Computed values

Crystal	System	Functional	Remark	Activation energy from the adsorbed state [eV]	Transition-state energy relative to the separated reactants [eV]	Activation energy of the reverse reaction [eV]	Overall barrier (largest rise from any state to a later one) [eV]
F-terminated Si(111) with one F per top-layer Si atom	etch step (*Si)3SiF + HF(g) → (*Si)2SiF2 + *SiH (HF breaking the Si-Si back bond), cell area 1.15 nm²	ωB97M-V//r2SCAN+rVV10	r2SCAN+rVV10 missed its lab check on barriers	1.76	1.63	2.20	1.76